DFT results

## gas-phase dissociation PCl2(NEtMe) → PCl2 + NEtMe
r²SCAN-D4//ωB97X-D3(BJ) results
remark: not checked against measurements
BDE at 0 K: 2.77 eV

## gas-phase dissociation Al(C5Me5)Me → Al(C5Me5) + CH3
ωB97M-V//ωB97X-D3(BJ) results
remark: not checked against measurements
BDE at 0 K: 1.01 eV

## gas-phase ZrHCl₂ fragmenting into ZrCl₂ and atomic hydrogen
ωB97M-V//ωB97X-D3(BJ) results
remark: not checked against measurements
BDE at 0 K: 3.12 eV

## gas-phase dissociation SiCl3(acac) → SiCl3 + acac, acac: acetylacetonato
ωB97M-V//ωB97X-D3(BJ) results
remark: not checked against measurements
BDE at 0 K: 4.22 eV

## the gas-phase dissociation MgClBr → MgCl + Br
r²SCAN-D4//ωB97X-D3(BJ) results
remark: not checked against measurements
BDE at 0 K: 4.09 eV

## the gas-phase dissociation GeEtCl → GeEt + Cl
B2GP-PLYP-D3(BJ)//ωB97X-D3(BJ) results
remark: not checked against measurements
BDE at 0 K: 4.14 eV

## gas-phase dissociation AsCl2(NHMe) → AsCl2 + NHMe
r²SCAN-D4//ωB97X-D3(BJ) results
remark: not checked against measurements
BDE at 0 K: 2.57 eV

## gas-phase BCl₂(AsH₃) fragmenting into BCl(AsH₃) and atomic chlorine
CCSD(T)//ωB97X-D3(BJ) results
remark: not checked against measurements; a ligand is only loosely held, with no true bond
BDE at 0 K: 3.65 eV

## gas-phase dissociation CuH(vtms) → Cu(vtms) + H, vtms: vinyltrimethylsilane
PBE0-D3(BJ)//ωB97X-D3(BJ) results
remark: not checked against measurements
BDE at 0 K: 3.41 eV

## gas-phase dissociation BCl2(NHtBu) → BCl(NHtBu) + Cl
r²SCAN-D4//ωB97X-D3(BJ) results
remark: not checked against measurements
BDE at 0 K: 4.94 eV

## the gas-phase dissociation GaMe2(OtBu) → GaMe(OtBu) + CH3
PBE0-D3(BJ)//ωB97X-D3(BJ) results
remark: not checked against measurements
BDE at 0 K: 3.04 eV

## the gas-phase dissociation C2F → CF + C, parent molecule: fluoroethynyl radical
PBE0-D3(BJ)//ωB97X-D3(BJ) results
remark: not checked against measurements
BDE at 0 K: 5.45 eV

## gas-phase dissociation GeF4(thf) → GeF3(thf) + F, thf: tetrahydrofuran
r²SCAN-D4//ωB97X-D3(BJ) results
remark: not checked against measurements
BDE at 0 K: 5.21 eV

## gas-phase InFCl₂ fragmenting into InCl₂ and atomic fluorine
ωB97M-V//ωB97X-D3(BJ) results
remark: not checked against measurements
BDE at 0 K: 4.49 eV

## reaction V(NH₂)₄(g) → V(NH₂)₃(g) + NH₂(g)
B2GP-PLYP-D3(BJ)//ωB97X-D3(BJ) results
remark: not checked against measurements
BDE at 0 K: 3.44 eV

## gas-phase dissociation SiMeI3 → SiMeI2 + I
B2GP-PLYP-D3(BJ)//ωB97X-D3(BJ) results
remark: not checked against measurements
BDE at 0 K: 3.04 eV